Calculated properties

amorphous HfO₂ with 6.7 OH per 100 Å² of surface, reaction O-H* + Hf(NMe2)4 → O-Hf(NMe2)3* + HNMe2 (Hf(NMe2)4 = tetrakis(dimethylamido)hafnium) at a full inhibitor layer of phenylphosphonic acid (bound by PhPO3H2 + OH* → PC6H5O3* + H* + H2O; 3.3 per nm²), in-plane cell area 1.19 nm² by r2SCAN+rVV10 (remark: not checked against measurements; a surface atom is drawn up, over an unknown barrier; one patch of a glass that a learned potential made) → reaction energy (from the separated reactants to the adsorbed products) 0.81 eV, reaction energy (from the separated reactants to the separated products) 0.39 eV